Computed values

| Formula | Space group | Case | Method | Remark | Result |
|---|---|---|---|---|---|
| reaction of adsorbed cyclo[C(CH2CH3)CH(O)CHCHCHCH] with adsorbed O to adsorbed cyclo[C(CH2CH2)CH(O)CHCHCHCH] and OH on Ru(10-11) | - | - | harmonic transition-state theory on r2SCAN+rVV10//rev-vdW-DF2 | the same calculation in rev-vdW-DF2 missed its lab check on barriers | log10 of the forward rate constant in s⁻¹ (200 °C, per site at unit coverages) -1.1; log10 of the forward rate constant in s⁻¹ (300 °C, per site at unit coverages) 1.2; log10 of the forward rate constant in s⁻¹ (400 °C, per site at unit coverages) 2.8; log10 of the backward rate constant in s⁻¹ (300 °C, per site at unit coverages) 2.6 |
| polar orthorhombic ZrO2 (S.G. 29, Pca21), 1.56% O site vacancies, uncompensated | - | stress-free conditions, Zr32O63 computational cell, 32 formula units reversing polarization by the lowest-barrier unconstrained path located | PBEsol | not checked against measurements; a path that begins at a vacancy wasn't tried | switching barrier 40.0 meV per formula unit |
| gas-phase dissociative ionization e⁻ + Si(SiMe3)F3 → SiF3 + SiMe3⁺ + 2 e⁻ | - | - | ωB97M-V//ωB97X-D3(BJ) | not checked against measurements | thermochemical threshold energy at 0 K 9.88 eV |
| tetragonal (P42/nmc) Hf0.5Zr0.5O2 with La on 6.25% of the cation sites, Al on 6.25% of the cation sites and compensating vacancies on 3.12% of the O sites | - | stress-free, one quasi-random Hf14Zr14La2Al2O62 cell | LDA | the same calculation in r2SCAN+rVV10 missed its lab check; the polar phase is strongly distorted; the tetragonal cell is distorted, and is tetragonal only on average | energy relative to the polar Pca21 phase -40.1 meV per formula unit |
| TiN(100) (clean surface) | - | N atom (bonded to 2 C and Zr, and to Ti of the surface; N-C 1.46 Å, N-Zr 2.20 Å, N-surface Ti 2.27 Å) of intact adsorbed ZrCp(NMe2)3, coverage 0.86 × 10¹⁴ cm⁻² | PBEsol ΔSCF on r2SCAN+rVV10 geometries | its lab check passed, but had no case like this | core-level N 1s binding energy (from the Fermi level, calibrated to one measured line) 399.36 eV; core-level N 1s binding-energy shift (relative to the substrate's own line) 1.92 eV |
| gas-phase dissociation Rh(allyl)(CO) → Rh(CO) + allyl | - | - | ωB97M-V//ωB97X-D3(BJ) | not checked against measurements; unsure, as CCSD(T) disagrees | bond dissociation energy at 0 K 2.71 eV |
| SiF3CH3(ads) on W(110) | - | - | RPBE//rev-vdW-DF2 | the same calculation in rev-vdW-DF2 missed its lab check | adsorption energy (negative if bound) 0.21 eV; formation energy (against CH4(g), SiH4(g), HF(g) and H2(g)) -3.16 eV |
| RuAl(110) (clean surface) | - | Ti atom (bonded to 4 Br, and to Ru of the surface) of intact adsorbed TiBr4, coverage 1.00 × 10¹⁴ cm⁻² | r2SCAN+rVV10 | partly dissociated, with a bond stretched by over 18%; at best metastable, as a reacted form is lower | shortest bond length Ti-Br 2.56 Å; longest bond length Ti-Br 2.76 Å; bond length Ti-Ru (to the surface) 2.11 Å; height above the adsorbate-free surface's top heavy atom 2.0 Å |
| bare m-ZrO2(-111) surface | - | Si atom (in Cl3Si; bonded to 3 Cl, and to O of the surface) of reacted SiCl4 (split into Cl3Si (on O and Zr) and Cl (on Zr)), coverage 0.75 × 10¹⁴ cm⁻² | PBEsol ΔSCF on r2SCAN+rVV10 geometries | not checked against measurements; other products may be lower | core-level Si 2p3/2 binding-energy shift (relative to Si bonded to 4 Cl in gaseous SiCl4) -1.43 eV |
| hafnium monocarbide (HfC) | Fm-3m, No. 225 | V_Hf–H complex | PBEsol on rescaled r2SCAN geometries | not checked against measurements; the lone vacancy reconstructs, with host C displaced off the lattice sites | log10 of the vacancies per host atom needed to trap half of the H (100 °C) -27.5; log10 of the vacancies per host atom needed to trap half of the H (400 °C) -15.2; log10 of the vacancies per host atom needed to trap half of the H (800 °C) -9.5 |
| silicon (Si) | - | Tc_Si, charge +1, spin 1, about Td symmetry, nucleus: Tc with 4 Si at 2.41 to 2.42 Å, part of the defect and with the most spin | HSE06 | not fully relaxed | net spin on the atom (in its Voronoi cell) 1.937 electrons; net s spin on the atom (in its PAW sphere) 0.014 electrons; net p spin on the atom (in its PAW sphere) -0.005 electrons; net d spin on the atom (in its PAW sphere) 1.587 electrons; net f spin on the atom (in its PAW sphere) -0.001 electrons |
| bixbyite yttria | - | Ru_i | DD-RSH-CAM | a lower state may be missing; the carriers may be the host's own; a charge may not be stable; a further charge may be stable; this method missed its lab check | highest stable charge 6 e |
| alpha-quartz silicon dioxide | P3221, No. 154 | P_Si–V_O center, most favourable atomic arrangement for each defect charge | DD-r2SCAN | depends on the cell's size; not checked against measurements | pressure coefficient of the transition level's height above the valence band (0/-1) 26 meV/GPa; pressure coefficient of the transition level's depth below the conduction band (0/-1) 103 meV/GPa |
| aluminum (Al) | Fm-3m, No. 225 | substitutional Co on the Al site at the 1/2⟨110⟩ 60° dislocation, b = 1/2⟨110⟩, line direction ⟨110⟩, slip plane (111), defect spacing of 8.5 Å along the line | RPBE on PBEsol geometries | the same calculation in r2SCAN missed its lab check | binding energy to the dislocation (positive if they attract) 0.36 eV |
| Hf,C-codoped wurtzite AlN with 8.33% of the cation sites occupied by Hf and 8.33% of the anion sites by C | - | relaxed lattice parameters and positions (zero stress), one Al44Hf4C4N44 SQS, no configurational averaging | PBEsol | - | longitudinal sound speed along c at open circuit 9.29 km/s |
| aluminum nitride (AlN) | - | Mn_i | r2SCAN with HSE06 band edges | a lower state may be missing; less sure for a partly filled d or f shell; the host's gap may be too narrow | transition level above valence band (+2/+1) 2.61 eV; transition level below conduction band (+2/+1) 2.99 eV; transition level above valence band (+1/0) 4.68 eV; transition level below conduction band (+1/0) 0.92 eV; transition level above valence band (0/-1) 5.07 eV; transition level below conduction band (0/-1) 0.53 eV |